DFT results

amorphous SiO2 with 4.1 OH per nm², reaction O-[C5H10F3Si]* + Ru(EtCp)2 → O-Ru(EtCp)* + [C5H10F3Si]EtCp (Ru(EtCp)2 = bis(ethylcyclopentadienyl)ruthenium) at a full inhibitor layer of (dimethylamino)dimethyl(3,3,3-trifluoropropyl)silane (bound by SiMe2(C2H4CF3)(NMe2) + H* → SiC5H10F3* + C2H7N; 2.1 per nm²), 1.45 nm² cell by HSE06-D3(BJ)//r2SCAN+rVV10 (remark: not checked against measurements; a higher saddle may lie on the way; one patch of a glass that a learned potential made; the slab has a lower form) → ETS − E(separated reactants) 2.90 eV, surface reaction barrier starting from the adsorbed state 3.63 eV
clean Cu(111) surface, reaction HfCp(NMe2)3 → Hf(C5H5)(NMe2)2* + NMe2* (HfCp(NMe2)3 = (cyclopentadienyl)tris(dimethylamido)hafnium) at a full inhibitor layer of butyltrihydroxysilane (bound by Si(nBu)(OH)3 → SiC4H11O3* + ½ H2; 5.4 per nm²), simulation cell cross-section 1.48 nm² by optB88-vdW//r2SCAN+rVV10 (remark: not checked against measurements; a surface atom is drawn up, over an unknown barrier; from a constrained structure, not a true saddle; its electronic state is in doubt; the reference layer relaxed to a lower form) → ETS − E(separated reactants) 2.57 eV, surface reaction barrier starting from the adsorbed state 3.32 eV, ETS(inhibited) − ETS(uninhibited), each at its best site 2.96 eV
amorphous HfO₂ slab terminated by 6.7 F per nm², reaction [C6H7N]* + HfCl4 → [C6H7N]·HfCl4 at a full inhibitor layer of aniline (bound by aniline → aniline*; 3.3 per nm²), simulation cell cross-section 1.19 nm² by optB88-vdW//r2SCAN+rVV10 (remark: not checked against measurements; one patch of a glass that a learned potential made; the slab has a lower form) → ΔE_rxn (separated reactants → adsorbed products) -0.46 eV, net reaction energy with reactants and products at infinite separation 0.97 eV
clean Ru(0001) surface, triisobutylaluminium adsorbed on a full inhibitor layer of butanethiol (bound by BuSH → C4H9S* + ½ H2; 5.7 per nm²), 1.57 nm² supercell, gas pressure 10 Pa by transition-state theory on optB88-vdW//r2SCAN+rVV10 (remark: not checked against measurements; with estimated vibrations) → log10(equilibrium coverage) of the molecularly adsorbed species at 250 °C, as a fraction of sites and with reactions neglected -6.9
bare W(110), reaction Mo(cht)(CO)3 → Mo(cht)(CO)2* + CO* (Mo(cht)(CO)3 = tricarbonyl(cycloheptatriene)molybdenum) at a full inhibitor layer of ethanol (bound by EtOH → C2H5O* + ½ H2; 6.7 per nm²), less one molecule per cell,, 1.48 nm² cell by optB88-vdW//r2SCAN+rVV10 (remark: not checked against measurements; the reference layer relaxed to a lower form) → ΔE_rxn (separated reactants → adsorbed products) -0.58 eV
TiN (100), bare, MoCl5 adsorbed on a full inhibitor layer of p-toluidine (bound by toluidine → C7H8N* + ½ H2; 5.6 per nm²), simulation cell cross-section 1.78 nm² by transition-state theory on r2SCAN+rVV10 (remark: not checked against measurements; the adsorbed precursor is ionized, so this holds only at about one per cell; with estimated vibrations) → Ea(molecular desorption, 400 °C) in the Arrhenius rate law 1.20 eV, base-10 logarithm of the Arrhenius A factor for non-dissociative desorption in s⁻¹ at 400 °C 16.8, base-10 logarithm of the rate constant for desorption of the intact molecule in s⁻¹ at 250 °C 5.3, base-10 logarithm of the rate constant for desorption of the intact molecule in s⁻¹ at 400 °C 7.9, base-10 logarithm of the rate constant for desorption of the intact molecule in s⁻¹ at 550 °C 9.5
amorphous Si3N4 with 4.3 NH2 and 4.3 NH per nm², reaction [C9H21NO3Si]H* + HfCl4 → [C9H21NO3Si]HfCl3* + HCl at a full inhibitor layer of (3-aminopropyl)triethoxysilane (bound by APTES → SiC9H22NO3* + H*; 1.7 per nm²), less one molecule per cell,, 1.16 nm² cell by rev-vdW-DF2//r2SCAN+rVV10 (remark: not checked against measurements; its edge-sharing tetrahedra may be unusually reactive; one patch of a glass that a learned potential made; the slab has a lower form) → net reaction energy with reactants and products at infinite separation -0.07 eV
amorphous MoO₃ with 4.1 OH/nm² (model of the native oxide on Mo), reaction MoCl5 → MoCl4* + Cl* at a full inhibitor layer of acetic acid (bound by AcOH + OH* → C2H3O2* + H2O; 4.1 per nm²), less one molecule per cell,, 1.46 nm² supercell, gas pressure 10 Pa by transition-state theory on optB88-vdW//r2SCAN+rVV10 (remark: not checked against measurements; a product has no bond to the surface, and might desorb; a structure isn't fully relaxed; from a constrained structure, not a true saddle; may be too low, as electrons probably enter the slab's coarsely sampled conduction band; one patch of a glass that a learned potential made; the product can fall back, so it assumes a further step that takes 1 s; the reference layer relaxed to a lower form; with estimated vibrations) → log10 of the net turnover frequency in s⁻¹ at 250 °C, neglecting competing reactions -0.7, log10 of the net turnover frequency in s⁻¹ at 400 °C, neglecting competing reactions -3.6, log10 of the net turnover frequency in s⁻¹ at 550 °C, neglecting competing reactions -5.4
OH-terminated amorphous Al₂O₃ (7.2 OH nm⁻²), reaction O-[C3H9Si]* + MoO2(acac)2 → O-MoO(acac)2(O[C3H9Si])* (MoO2(acac)2 = bis(acetylacetonato)dioxomolybdenum) at a full inhibitor layer of (dimethylamino)trimethylsilane (bound by SiMe3(NMe2) + H* → SiC3H9* + C2H7N; 2.7 per nm²), 1.11 nm² supercell, gas pressure 10 Pa by transition-state theory on r2SCAN+rVV10 (remark: not checked against measurements; one patch of a glass that a learned potential made; the product can fall back, so it assumes a further step that takes 1 s; the slab has a lower form; with estimated vibrations) → log10 of the net turnover frequency in s⁻¹ at 150 °C, neglecting competing reactions -19.9, log10 of the net turnover frequency in s⁻¹ at 250 °C, neglecting competing reactions -19.4, log10 of the net turnover frequency in s⁻¹ at 350 °C, neglecting competing reactions -19.1
m-ZrO₂(1̄11), hydroxylated with 4.5 μ2-OH per nm², bearing the product of O-H* + MoOCl₄ → O-MoOCl₃* + HCl, reaction MoOCl3* + H2 → MoHOCl2* + HCl, simulation cell cross-section 1.33 nm² by r2SCAN+rVV10 → d_Mo-H (new bond, product state) 1.71 Å